Calculated properties

monoclinic hafnium oxide, (Sr$_{\mathrm{Hf}}$ + C$_{\mathrm{O}}$) complex
functional: r2SCAN meta-GGA
metastable trap level E$_t$ − E$_v$ (3+/2+): 1.04 eV
metastable trap level E$_t$ − E$_v$ (0/1-): 2.37 eV